- Ti3O4 in I4/mmm: r²SCAN theoretical density 4.97 g/cc, energy relative to competing phases 40 meV atom⁻¹, cohesive energy of the solid 6.65 eV per atom, electronic density of states at the Fermi level N(EF) 0.30 per eV per atom
- FeSbO4 in I41md, transition: Néel: r2SCAN+U fit to orders, mean field mean-field Néel temperature T_N from energy mapping 337 K
- MoIr2O6 in P312: HSE06 calculated lowest direct bandgap 1.38 eV
- Ag5Mg7La6 in P-62m: PBE average volume per atom 26.9 Å^3/atom
- ZrGeO4 in I41/a: GW (G0W0@r2SCAN) calculated energy gap 6.33 eV
- Ir2SrP2 in P3221: r²SCAN theoretical density 9.54 g/cc, cohesive energy of the solid 5.60 eV per atom
- Sc4Ru7SiAs5 in I4mm: r²SCAN theoretical density 8.11 g/cc, energy relative to competing phases 27 meV atom⁻¹, cohesive energy of the solid 5.53 eV per atom, electronic density of states at the Fermi level N(EF) 0.32 per eV per atom
- Pt3BiSe5 in P31c: r²SCAN net magnetization 0.00 μB per atom
- WLuB4 in Cmmm: PBE average volume per atom 10.3 Å^3/atom
- Ir7V9 in I4/mmm: PBE G 79.9 GPa, modulus of elasticity 217 GPa
- V2LiO4 in Imma: r2SCAN+U theoretical density 4.01 g/cc, energy relative to competing phases 23 meV atom⁻¹
- K2HgSnPo4 in I-42m: r2SCAN+rVV10 formation energy -0.54 eV per atom
- SrGa2GeSe6 in P1: HSEsol formation energy -0.90 eV per atom
- HfUCs2Te6 in Fm-3m: r2SCAN+rVV10 net magnetization 0.00 μB per atom
- ordered Hf0.5Zr0.5B2 in P6/mmm: r²SCAN formation energy -1.07 eV per atom
- SbSe in P-3m1: r2SCAN+rVV10 net magnetization 0.00 μB per atom
- Cd6Ag2Pt9Ba2 in R-3m: r²SCAN formation energy -0.48 eV per atom
- β-TiCl3: r2SCAN+rVV10 largest atomic magnetic moment 0.55 μB, magnetization 0.00 T, energetic preference for ferromagnetism over the lowest-lying alternative ordering -65 meV per magnetic atom
- SnTh2 in I4/mcm: r²SCAN theoretical density 10.31 g/cc, energy relative to competing phases -5 meV atom⁻¹, cohesive energy of the solid 5.56 eV per atom, electronic density of states at the Fermi level N(EF) 0.66 per eV per atom
- TcV2TiO8 in C2/m: r2SCAN+U theoretical density 5.05 g/cc
- Ba4BeHgAs4 in C2/m: r2SCAN+rVV10 calculated energy gap 0.55 eV
- RuCoSr2O6 in I4/m: r²SCAN average volume per atom 11.9 Å^3/atom
- alpha-Cr2O3: r2SCAN+rVV10 largest atomic magnetic moment 2.34 μB, magnetization 0.00 T, energetic preference for ferromagnetism over the lowest-lying alternative ordering -76 meV per magnetic atom [experimental value: ordered moment 2.76 μB (corundum, for Cr)]
- ScY2B4N in R-3m: PBE bulk modulus B 170 GPa
- Cr5Ge3 in I4/mcm: r²SCAN theoretical density 6.74 g/cc, energy relative to competing phases -12 meV atom⁻¹, cohesive energy of the solid 3.65 eV per atom, electronic density of states at the Fermi level N(EF) 0.62 per eV per atom
- Sm4Fe3TiO12 in P-1: HSE06 (remark: 4f moments left out) largest atomic magnetic moment 4.00 μB, magnetization 0.20 T, energetic preference for ferromagnetism over the lowest-lying alternative ordering -119 meV per magnetic atom
- EuCsI2Br in P4/mbm: r2SCAN+rVV10 average volume per atom 46.2 Å^3/atom
- Li7N2Cl in P-3m1: HSE06 average volume per atom 10.7 Å^3/atom
- Cr2RbF6 in C2: r²SCAN (remark: the magnetic order is undecided) largest atomic magnetic moment 3.05 μB, magnetization 0.00 T, energetic preference for ferromagnetism over the lowest-lying alternative ordering -1 meV per magnetic atom
- Ni3Co4Lu12 in Immm: the learned potential PET-OMATPES, at its own relaxed structure and not DFT's V0 (MLIP-relaxed structure) 20.89 Å^3/atom, MLIP formation energy (MLIP-relaxed structures) -0.207 eV per atom, MLIP energy above competing phases (MLIP-relaxed structures) 75 meV atom⁻¹
- Bi2O2S in Pnnm: r²SCAN average volume per atom 18.1 Å^3/atom
- CoMn6Ge6 in P6/mmm: r²SCAN largest atomic magnetic moment 2.52 μB, magnetization 1.04 T, magnitude of the spin polarisation P at the Fermi energy 49 %, energetic preference for ferromagnetism over the lowest-lying alternative ordering 17 meV per magnetic atom